| Formula | Symmetry | Case | expt. | Method | Result |
|---|---|---|---|---|---|
| TiCo2Al2 | I4mm, No. 107 | (100)-oriented surface, 11.2 Å thick layer | - | PET-OMat-S (machine-learned potential) | surface energy 2.4 J/m² |
| Y2ScTe2 | P4/mbm, No. 127 | (100)-oriented surface, 12.0 Å thick layer | - | HSE12s | theoretical band gap 0.0 eV |
| TiMoSiGe | Pmm2, No. 25 | In substituting for Ge, on 1 of 8 sublattice sites | - | r2SCAN | density of states within about 0.4 eV of the Fermi level 0.628 states/eV per atom |
| CdTe | Pnma, No. 62 | (010)-oriented surface, 9.5 Å thick layer | CdTe (cubic, F-43m): electron affinity = 4.28 eV | HSE06 | electron affinity 3.3 eV |